Calculated properties

MgFeCo2 (No. 225) / GGA-PBE / net spin moment: 1.21 μB per atom
Gd2ZnIn (No. 225) / GGA-PBE / net spin moment: 3.71 μB per atom
KAg2PS4 (I-42m) / r2SCAN+rVV10 / net spin moment: 0.00 μB per atom
Li2BeSi (No. 216) / r²SCAN / net spin moment: 0.00 μB per atom
Ba2Ca(BO3)2 (No. 12) / GGA-PBE / net spin moment: 0.00 μB per atom
K3Rh5Te10 (No. 12) / r²SCAN / net spin moment: 0.00 μB per atom
CrNiP2 (P63/mmc) / r²SCAN / net spin moment: 0.00 μB per atom
Sc2AgAl3 (No. 187) / r²SCAN / net spin moment: 0.00 μB per atom
zinc-blende AlP (F-43m) / r²SCAN / net spin moment: 0.00 μB per atom
Ti2TaC2 (No. 12) / GGA-PBE / net spin moment: 0.00 μB per atom
V3CN (C2/m) / r²SCAN / net spin moment: 0.00 μB per atom
NiMn2S3 (No. 182) / r2SCAN+rVV10 / net spin moment: 0.00 μB per atom
LaNbN3 (No. 167) / r²SCAN / net spin moment: 0.20 μB per atom
LuFe4Al8 (No. 139) / GGA-PBE / net spin moment: 0.00 μB per atom
TlAg4CuSe3 (C2/m) / r²SCAN / net spin moment: 0.00 μB per atom
ordered InSb0.2As0.8 (No. 44) / r²SCAN / net spin moment: 0.00 μB per atom
KAuTe (No. 160) / r²SCAN / net spin moment: 0.00 μB per atom
Rb2NaCrI6 (No. 164) / r²SCAN / net spin moment: 0.00 μB per atom
Mn3FeSnSb (No. 25) / r²SCAN / net spin moment: 0.00 μB per atom
Rb2ZnCo2Se4 (No. 134) / r²SCAN / net spin moment: 0.00 μB per atom
GeF2 (P212121) / r2SCAN+rVV10 / net spin moment: 0.00 μB per atom
WReCo2B2 (No. 31) / r²SCAN / net spin moment: 0.00 μB per atom
alpha-USi2 / GGA-PBE / net spin moment: 0.00 μB per atom
Mg4V4B6O5 (No. 166) / GGA-PBE / net spin moment: 0.00 μB per atom